Computed values

r2SCAN+rVV10 run on Ag₄Bi₄Ca₄ClGe₄H₃O₃Se₁₄ (P1̄) finished: rigidity modulus = 18 GPa, E = 48 GPa
r2SCAN meta-GGA run on Cd₂HfO₄(103) (P4₁22) (remark: may be polar) finished: surface formation energy = 1.2 J m⁻²